Calculated properties

r2SCAN run on ordered ZnTe0.5Se0.5 (space group P-4m2) finished: bulk modulus B_0 = 57 GPa
r2SCAN run on IrTi3O (space group Cmcm) finished: bulk modulus B_0 = 207 GPa
r2SCAN run on Al3CuSc3Ge2 (space group P-62m) finished: bulk modulus B_0 = 101 GPa
r2SCAN run on InSc3S6 (space group R3) finished: bulk modulus B_0 = 86 GPa
r2SCAN run on Al6WO12 (space group R-3) finished: bulk modulus B_0 = 241 GPa
r2SCAN run on TaFeLaCaO6 (space group Pc) finished: bulk modulus B_0 = 157 GPa
r2SCAN run on thulium sesquitelluride (Tm2Te3) (space group Fddd) finished: bulk modulus B_0 = 36 GPa
r2SCAN run on Mn2Sm2O7 (space group Fd-3m) finished: bulk modulus B_0 = 205 GPa
r2SCAN run on Nb3C (space group Pmmn) finished: bulk modulus B_0 = 206 GPa
r2SCAN run on Zn3Rh2 (space group P4/m) finished: bulk modulus B_0 = 168 GPa
r2SCAN run on Mg7Au2Sn (space group R-3m) finished: bulk modulus B_0 = 43 GPa
r2SCAN run on InAu3Li6 (space group P21/m) finished: bulk modulus B_0 = 44 GPa
r2SCAN run on BeHgS2 (space group I-42d) finished: bulk modulus B_0 = 76 GPa
r2SCAN run on Ti2Cd3O7 (space group Cmc21) finished: bulk modulus B_0 = 158 GPa
r2SCAN run on Fe2CuGe2 (space group Pmma) finished: bulk modulus B_0 = 119 GPa
PBEsol run on BaZn2O3 (space group Immm) finished: bulk modulus B_0 = 126 GPa
r2SCAN run on ScTiB4 (space group P6/mmm) finished: bulk modulus B_0 = 225 GPa
r²SCAN+U run on BiNiO3 (space group P-1) finished: bulk modulus B_0 = 126 GPa
r²SCAN+rVV10 run on InRh2Ge (space group P21/c) finished: bulk modulus B_0 = 133 GPa
r2SCAN run on Al5La3O12 garnet finished: bulk modulus B_0 = 172 GPa
r2SCAN run on AlFe3Ho2 (space group R-3m) finished: bulk modulus B_0 = 88 GPa
r²SCAN+rVV10 run on Bi3RhRb (space group P21/m) finished: bulk modulus B_0 = 27 GPa
r2SCAN run on Zr3Ca2O8 (space group C2/m) finished: bulk modulus B_0 = 122 GPa
r2SCAN run on Bi4As2Se3 (space group P-3m1) finished: bulk modulus B_0 = 31 GPa
r2SCAN run on Cu2BaS2 (space group I41/amd) finished: bulk modulus B_0 = 42 GPa
r2SCAN run on Pd5Ge2 (space group C2/c) finished: bulk modulus B_0 = 144 GPa
r2SCAN run on Zn4CaLi8 (space group I4/mmm) finished: bulk modulus B_0 = 29 GPa
r2SCAN run on MnCo2In2 (space group Immm) finished: bulk modulus B_0 = 106 GPa
r2SCAN run on La3CSb (space group P63/mmc) finished: bulk modulus B_0 = 45 GPa
r2SCAN run on PdBaAs (space group P-6m2) finished: bulk modulus B_0 = 65 GPa
r2SCAN run on IrSc2O6 (space group P42/mnm) finished: bulk modulus B_0 = 195 GPa
r2SCAN run on Al2Zn2O5 (space group R3m) finished: bulk modulus B_0 = 194 GPa